Computed values

At the DFT-PBE level, 4H-Ge (P63/mmc) (-3% biaxial strain in the (0001) plane) shows a lowest optical phonon frequency at Γ (imaginary shown as negative) of 47.59 cm^-1.

According to non-SCC DFTB+LJ (tight binding), a two-dimensional (2D) nanosheet of MoS2 (+1% biaxial strain in its plane) has a strain energy of 5.718 meV per atom and an average in-plane stress (tensile positive) of 2.829 N/m.

At the DFT-PBE level, a sheet of BiTeI (remark: doubtful) shows an E_vac − E_VBM of 5.7 eV.

According to DFT-PBE, VTaC2 (P4/mmm) has a ΔH_f of -0.5 eV per atom.